DFT results

* Cl on O's site in amorphous InGaZnO4 of low density (5.24 g/cm³), at an O site originally bonded to Ga at 1.81 Å, Ga at 1.86 Å, Zn at 2.00 Å: DD-PBE0 (remark: a learned potential made the glass; not checked against measurements; one site in one model) reaction energy of filling the O vacancy (negative if favourable) (from ½Cl2, charge 0 when empty and +1 when filled, Fermi level at the conduction band minimum) -1.34 eV, reaction energy of filling the O vacancy (negative if favourable) (from ½Cl2, charge +2 when empty and +1 when filled, Fermi level at the conduction band minimum) -3.52 eV